PBEsol predicts that LiC (Immm) (biaxially strained by +1.6% in the (001) plane) has a longest C–neighbour distance in the first coordination sphere of 1.261 Å and a strain perpendicular to the (001) plane of -0.519 %.